Simulation summary

Calculations on tetragonal PtCo₂TiH (P4/mmm, #123) with r2SCAN yield a maximum on-site magnetic moment of 0.92 μB, a Js of 0.21 T and an absolute value of the spin polarization at EF of 75 %.
Calculations on rhombohedral PdFe₄ (R3̄m, #166) with r2SCAN yield a maximum on-site magnetic moment of 3.06 μB, a Js of 2.21 T, an absolute value of the spin polarization at EF of 57 % and an energy gain of the FM state over the most stable alternative spin configuration of 88 meV per magnetic atom.
Calculations on orthorhombic Na₂MnO₄ (sodium manganate) (Cmcm, #63) with r2SCAN+U (remark: the magnetic order is undecided) yield a maximum on-site magnetic moment of 0.84 μB, a Js of 0.12 T and an energy gain of the FM state over the most stable alternative spin configuration of 0.0 meV per magnetic atom.
With r2SCAN+U, we obtain for tetragonal CrBa₄O₅ (P4/nmm, #129) a maximum on-site magnetic moment of 3.00 μB, a Js of 0.00 T and an energy gain of the FM state over the most stable alternative spin configuration of -59 meV per magnetic atom.